Calculated properties

CaLuS₂ (space group R3̄m, #166)
functional: r²SCAN
ρab (phonon-limited, 300 K): 17.81 μΩ-cm
phonon-limited resistivity along the c axis at room temperature: 23.67 μΩ-cm
electron-phonon coupling constant λ: 0.332
electron mean free path at room temperature: 8.578 nm

Al₂B₂P₃As (space group P3m1, #156), [0001]–[112̄0] shear strain: +1.5%
functional: HSE06
calculated Eg (direct): 0.986 eV
strain energy per atom: 0.559 meV per atom
σ_shear: 0.733 GPa

VSi₂I₆ (space group C2/m, #12)
functional: r2SCAN+rVV10
net magnetic moment μ: 0.33 Bohr magnetons per atom

Rh2AgZn3 (space group P4/mmm)
functional: SOGGA11
average volume per atom: 15.0 Å3/atom

PbTiF₆ (space group Fm3̄m, #225)
functional: HSEsol
bulk modulus B0: 57 GPa

Pd₅Ge₂Si₃ (space group P4/mmm, #123)
functional: PET-OMAD-S (machine-learned potential)
elastic stiffness constant C11: 164.3 GPa
elastic stiffness constant C12: 115.0 GPa
elastic stiffness constant C13: 110.8 GPa
elastic stiffness constant C33: 144.7 GPa
elastic stiffness constant C44: -2.29 GPa

RbGeSbI6 (space group P312)
functional: TASK
hole effective mass (harmonic mean over directions): 6.443 m_e

B₂PSb (space group R3m, #160), (0001) biaxial strain, ε = +1.5%
functional: GGA-PBEsol
strain energy per atom: 6.298 meV per atom
direction-averaged in-plane stress σip (positive for tension): 4.527 GPa

InAl₅P₆ (space group R3, #146)
functional: HSE06
average volume per atom: 21.3 Å3/atom

CsCaIrH6 (space group F-43m)
functional: HSE06
calculated Eg (direct): 4.179 eV

Hf₄SeS (space group P6̄m2, #187)
functional: PET-MAD-S 1.6 (machine-learned potential)
shear modulus (VRH average): 66.50 GPa
E_VRH: 166.1 GPa
elastic stiffness constant C11: 161.8 GPa
elastic stiffness constant C12: 65.71 GPa
elastic stiffness constant C13: 77.56 GPa
elastic stiffness constant C33: 251.4 GPa

rock-salt InN (space group Fm-3m), -2.4% biaxial strain in the (110) plane
functional: rSCAN
strain energy per atom: 18.52 meV per atom
direction-averaged in-plane stress σip (positive for tension): -10.01 GPa